Computed values

Crystal; System; Functional; Remark; Result
amorphous In-Zn mixed oxide with a molar In-to-Zn ratio of 5:1; In atom (bonded to 6 O at 2.14 to 2.32 Å), undefected host, quenched structure no. 2; r2SCAN with semicore states; "such values missed their lab check, which had only other elements; a learned potential made the glass"; C_Q (e²qQ/h) of ¹¹⁵In -139 MHz
amorphous InGaZnO_x (In/Ga/Zn molar ratio 4/1/1); "In atom (bonded to 5 O; 3.19 Å from the defect) at an O vacancy (charge +2; the missing O was bonded to 2 In and 1 Ga; nearest metals In at 2.1 Å, In at 2.2 Å, Ga at 2.2 Å, In at 3.2 Å and In at 3.9 Å)"; LAK on r2SCAN geometries; "such values missed their lab check, which had only other elements; a learned potential made the glass"; C_Q (e²qQ/h) of ¹¹⁵In 183 MHz
amorphous InGaZnO_x (In/Ga/Zn molar ratio 1/2/1); In atom (bonded to 5 O at 2.08 to 2.20 Å), undefected host, quenched structure no. 3; r²SCAN; "such values missed their lab check, which had only other elements; a learned potential made the glass; the sign means little, as η is near 1"; "C_Q (e²qQ/h) of ¹¹⁵In 170 MHz; asymmetry parameter of the nuclear quadrupole interaction 0.98"
amorphous InGaZnO_x (In/Ga/Zn molar ratio 4/2/3); In atom (bonded to 5 O at 2.08 to 2.22 Å), undefected host, quenched structure no. 1; HSE06 on r2SCAN geometries; "such values missed their lab check, which had only other elements; a learned potential made the glass; the sign means little, as η is near 1"; C_Q (e²qQ/h) of ¹¹⁵In 159 MHz
amorphous InGaZnO_x (In/Ga/Zn molar ratio 1/3/6); In atom (bonded to 6 O at 2.03 to 2.50 Å), undefected host, quenched structure no. 4; LAK on r2SCAN geometries; "such values missed their lab check, which had only other elements; a learned potential made the glass"; C_Q (e²qQ/h) of ¹¹⁵In -375 MHz
amorphous InGaZnO4; "In atom (bonded to 5 O; 3.45 Å from the defect) at an O vacancy (charge +2; the missing O was bonded to 1 Ga and 3 Zn; nearest metals Zn at 2.1 Å, Zn at 2.6 Å, Zn at 2.7 Å, Ga at 2.9 Å and In at 3.5 Å)"; r²SCAN; "such values missed their lab check, which had only other elements; a learned potential made the glass; the sign means little, as η is near 1"; "C_Q (e²qQ/h) of ¹¹⁵In -96 MHz; asymmetry parameter of the nuclear quadrupole interaction 0.90"
amorphous In-Ga-Zn oxide (In:Ga:Zn = 2:2:1); "In atom (bonded to 5 O; 2.73 Å from the defect) at interstitial H (charge +1; as a hydroxyl; nearest metals Ga at 2.3 Å, Ga at 2.5 Å, Zn at 2.6 Å, In at 2.7 Å and Zn at 3.2 Å)"; r²SCAN; "such values missed their lab check, which had only other elements; a learned potential made the glass"; "C_Q (e²qQ/h) of ¹¹⁵In -268 MHz; asymmetry parameter of the nuclear quadrupole interaction 0.80"
amorphous In-Zn mixed oxide with a molar In-to-Zn ratio of 2:1; "In atom (bonded to 5 O; 3.84 Å from the defect) at an O vacancy (charge +2; the missing O was bonded to 3 In; nearest metals In at 2.2 Å, In at 2.2 Å, In at 2.8 Å, In at 3.3 Å and In at 3.6 Å)"; r²SCAN; "such values missed their lab check, which had only other elements; a learned potential made the glass; includes a lasting rearrangement of the glass"; "C_Q (e²qQ/h) of ¹¹⁵In 304 MHz; asymmetry parameter of the nuclear quadrupole interaction 0.26"
amorphous In-Ga mixed oxide with a molar In-to-Ga ratio of 1:2; In atom (bonded to 5 O at 2.10 to 2.29 Å), undefected host, quenched structure no. 2; r²SCAN; "such values missed their lab check, which had only other elements; a learned potential made the glass"; "C_Q (e²qQ/h) of ¹¹⁵In 274 MHz; asymmetry parameter of the nuclear quadrupole interaction 0.21"
amorphous InGaZnO_x (In/Ga/Zn molar ratio 3/1/2); "In atom (bonded to 6 O; to 5 O without the defect; 3.77 Å from the defect) at interstitial H (charge +1; as a hydroxyl; nearest metals In at 2.6 Å, In at 2.7 Å, Ga at 2.9 Å, In at 3.0 Å and Ga at 3.1 Å)"; HSE06 on r2SCAN geometries; "such values missed their lab check, which had only other elements; a learned potential made the glass"; C_Q (e²qQ/h) of ¹¹⁵In -447 MHz
amorphous InGaZnO_x (In/Ga/Zn molar ratio 2/1/3); "In atom (neighbours O at 2.05, 2.10, 2.17, 2.18 and 2.20 Å; nearest metal Zn at 3.00 Å; 3.73 Å from the defect) at interstitial H (charge +1; as a hydroxyl; nearest metals Zn at 2.3 Å, Zn at 2.3 Å, Zn at 2.7 Å, Zn at 2.7 Å and Ga at 2.8 Å)"; HSE06 on r2SCAN geometries; "such values missed their lab check, which had only other elements; a learned potential made the glass"; "C_Q (e²qQ/h) of ¹¹⁵In 37 MHz; asymmetry parameter of the nuclear quadrupole interaction 0.74"
amorphous In-Ga mixed oxide with a molar In-to-Ga ratio of 1:1; "In atom (bonded to 5 O; 2.07 Å from the defect) at an O vacancy (charge +2; the missing O was bonded to 2 In and 1 Ga; nearest metals In at 2.1 Å, In at 2.4 Å, Ga at 2.6 Å, Ga at 3.6 Å and In at 3.7 Å)"; r²SCAN; "such values missed their lab check, which had only other elements; a learned potential made the glass; includes a lasting rearrangement of the glass"; "C_Q (e²qQ/h) of ¹¹⁵In -269 MHz; asymmetry parameter of the nuclear quadrupole interaction 0.46"
a-In2O3; In atom (bonded to 6 O at 2.10 to 2.52 Å), undefected host, quenched structure no. 1; LAK on r2SCAN geometries; "such values missed their lab check, which had only other elements; a learned potential made the glass"; C_Q (e²qQ/h) of ¹¹⁵In 269 MHz
amorphous InGaZnO_x (In/Ga/Zn molar ratio 10/1/1); "In atom (bonded to 5 O; 3.51 Å from the defect) (the higher in coupling of 2 such) at interstitial H (charge +1; as a hydroxyl; nearest metals In at 2.5 Å, In at 2.7 Å, Zn at 2.7 Å, In at 2.9 Å and In at 3.1 Å)"; r²SCAN; "such values missed their lab check, which had only other elements; a learned potential made the glass"; "C_Q (e²qQ/h) of ¹¹⁵In 180 MHz; asymmetry parameter of the nuclear quadrupole interaction 0.72"
amorphous InGaZnO_x (In/Ga/Zn molar ratio 1/3/2); "In atom (bonded to 6 O; 2.79 Å from the defect) at interstitial H (charge +1; as a hydroxyl; nearest metals Zn at 2.4 Å, In at 2.5 Å, In at 2.8 Å, Ga at 2.9 Å and Zn at 2.9 Å)"; LAK on r2SCAN geometries; "such values missed their lab check, which had only other elements; a learned potential made the glass"; C_Q (e²qQ/h) of ¹¹⁵In -87 MHz
amorphous In-Ga mixed oxide with a molar In-to-Ga ratio of 2:1; "In atom (bonded to 6 O; 3.71 Å from the defect) at interstitial H (charge -1; as H on metal; nearest metals In at 1.9 Å, In at 2.0 Å, In at 2.4 Å, Ga at 2.7 Å and Ga at 3.2 Å)"; HSE06 on r2SCAN geometries; "such values missed their lab check, which had only other elements; a learned potential made the glass; usually not the lowest form at this charge"; C_Q (e²qQ/h) of ¹¹⁵In -215 MHz